Compound  Symmetry  Case  Method  Mean tensile surface stress (τ_11 + τ_22)/2 [N/m]
berthierite (FeSb2S4)  Pnma, orthorhombic  (001) face, top layer S, then S and Fe  r2SCAN  0.3
tetragonal LaNi2P2  I4/mmm, tetragonal  (101) face, top layer P, then Ni  r2SCAN  2.0
TmMn2  P63/mmc  (10-10) surface, ending in Tm2Mn over Mn  r2SCAN  1.4
orthorhombic HfMnSi  Pnma, orthorhombic  (101) face, top layer HfSi, then Hf  r2SCAN  1.4
M-niobium pentoxide  -  (110) face, top layer 4 O, then 3 O  r2SCAN  3.5
tetragonal SrRh2B2N  I4/mmm, tetragonal  (101) face, top layer half a plane of Sr, then Rh  r2SCAN  2.2
orthorhombic Rb3Au7  Cmmm, orthorhombic  (110) face, top layer half a plane of RbAu, then Rb  r2SCAN  0.5
rhombohedral RbYS2  R-3m, rhombohedral  (10-14) face, top layer S, then RbY  r2SCAN+rVV10  0.6